DFT results

According to r2SCAN+rVV10, a freestanding (001)-oriented ZrO2 thin film 6 cation layers thick, cut from the ferroelectric orthorhombic Pca2_1 phase (polar axis c, at -1.5% biaxial strain, bare, faces named by its polarization as cut) (remark: not checked against measurements; the film left that phase as it relaxed, and what it became depends on the search) has an average cation Bader charge in cation layer 1 (counted from the positive polar surface) of 2.60 e, an average cation Bader charge in cation layer 2 (counted from the positive polar surface) of 2.67 e, an average cation Bader charge in cation layer 3 (counted from the positive polar surface) of 2.68 e, an average cation Bader charge in cation layer 4 (counted from the positive polar surface) of 2.68 e, an average cation Bader charge in cation layer 5 (counted from the positive polar surface) of 2.67 e and an average cation Bader charge in cation layer 6 (counted from the positive polar surface) of 2.60 e. According to r2SCAN+rVV10, a free-standing (101) film of 6 cation layers cut from polar orthorhombic (Pmn21) HfO2 (indexed on a 3.4 × 5.1 × 3.8 Å cell, with 1 × (F⁻ added on the positive face and O replaced by F on the negative face) per 26 Å² cell) (remark: not checked against measurements; it may have no barrier to the lower form; only metastable) has an average cation Bader charge in cation layer 1 (counted from the positive polar surface) of 2.63 e, an average cation Bader charge in cation layer 2 (counted from the positive polar surface) of 2.67 e, an average cation Bader charge in cation layer 3 (counted from the positive polar surface) of 2.66 e, an average cation Bader charge in cation layer 4 (counted from the positive polar surface) of 2.65 e, an average cation Bader charge in cation layer 5 (counted from the positive polar surface) of 2.65 e and an average cation Bader charge in cation layer 6 (counted from the positive polar surface) of 2.63 e. At the r2SCAN+rVV10 level, a freestanding (110)-oriented Hf0.5Zr0.5O2 thin film 8 cation layers thick, cut from the ferroelectric orthorhombic Pca2_1 phase (polar axis c, Hf and Zr in alternate planes, in-plane lattice relaxed, with areas as cut, bare) (remark: not checked against measurements) shows an average net cation charge from Bader analysis in cation layer 1 from the surface, mean of both surfaces of 2.59 e, an average net cation charge from Bader analysis in cation layer 2 from the surface, mean of both surfaces of 2.66 e, an average net cation charge from Bader analysis in cation layer 3 from the surface, mean of both surfaces of 2.67 e and an average net cation charge from Bader analysis in cation layer 4 from the surface, mean of both surfaces of 2.67 e.